Simulation summary

We ran PBEsol on HSE06 geometries on vanadium (V, which isn't a vacancy) on Al's site in α-Al2O3 (R-3c) (charge -1, spin 3/2, about C3 symmetry, nucleus: Al with 6 O at 1.86 to 1.99 Å, 3.51 Å from the atom with the most spin, mean of 3 alike) and found that its quadrupole coupling eQVzz/h of ²⁷Al is -5.06 MHz and its net spin on the atom (in its Voronoi cell) is 0.004 electrons. When Zn on Al's site next to a vacancy of N in wurtzite AlN (P63mc) (charge -1, spin 1/2, about Cs symmetry, nucleus: Al with 4 N at 1.87 to 1.89 Å, 3.05 Å from the atom with the most spin) is calculated with r2SCAN on HSE06 geometries, the quadrupole coupling eQVzz/h of ²⁷Al is 0.69 MHz and the net spin on the atom (in its Voronoi cell) is 0.008 electrons.